DFT results

When Co3TaTi4 (P4/mmm) (+1.6% uniaxial deformation along [110], cell otherwise fixed) is calculated with EAM (force field), the lowest optical phonon frequency at Γ (imaginary shown as negative) is 74.25 cm-1.

We ran DFT (PBEsol) on Ag2Al3Y (P6/mmm) and found that its lowest optical phonon frequency at Γ (imaginary shown as negative) is 85.53 cm-1.

When Ge2MgPb2S5 (R3m) is calculated with DFT (PBEsol), the lowest optical phonon frequency at Γ (imaginary shown as negative) is 15.89 cm-1.

We ran MACE-MPA-0 (machine-learned potential) on LuSi2SrZn2 (P-3m1) and found that its lowest optical phonon frequency at Γ (imaginary shown as negative) is 83.06 cm-1.